Calculated properties

amorphous HfO2 with 6.7 × 10¹⁴ OH cm⁻² originally, after conversion of 1.7 × 10¹⁴ cm⁻² of them to Cl, 1.20 nm² cell / r2SCAN+rVV10 (remark: a rebuilt layer, which a real surface needn't reach; one patch of a glass that a learned potential made) / avg. Bader partial charge, added Cl on 1 Hf: -0.76 e / mean Cl-Hf bond length for added Cl bonded to 1 Hf: 2.548 Å
(010)-oriented β-Ga2O3 with a hydroxylated surface (5.8 terminal and 5.8 bridging OH/nm² before exchange) on which fluorine has displaced 2.9 OH/nm², 1.37 nm² cell / r2SCAN+rVV10 / avg. Bader partial charge, added F on 1 Ga: -0.77 e / mean F-Ga bond length for added F bonded to 1 Ga: 1.818 Å